We ran r2SCAN+U on AgMnSbO4F2 (P21/c) and found that its formation energy is -1.72 eV/atom. When VCrGe2 (Fm-3m) (no spin) is calculated with DFT-r2SCAN, the formation energy is 0.29 eV/atom.